Simulation summary

With PBEsol+DMFT, we obtain for Au-site In in tetragonal AgAu2Pd9 in P4/mmm (site fraction 1/4) a maximum long-time d-shell magnetic moment in the paramagnetic phase of 0.093 μB and a maximum equal-time d-shell moment of 0.693 μB.